First-principles data

Ti3Ni2Au3 (P-62m, #189) was studied in r²SCAN, where its average DOS within approximately ±0.2 eV of the Fermi level equals 0.659 states/eV per atom.
Within rev-vdW-DF2, TlSbTeO6 (P312, #149) (under biaxial strain of +2% in the (0001) plane) is found to have a theoretical min. direct gap of 1.593 eV.
Zr3FeZn2 (P4/mmm, #123) was studied in r2SCAN+rVV10, where its theoretical bandgap energy equals 0.00 eV.
Al2SiS (I-42d, #122) was studied in r²SCAN, where its static dielectric constant equals 11.8.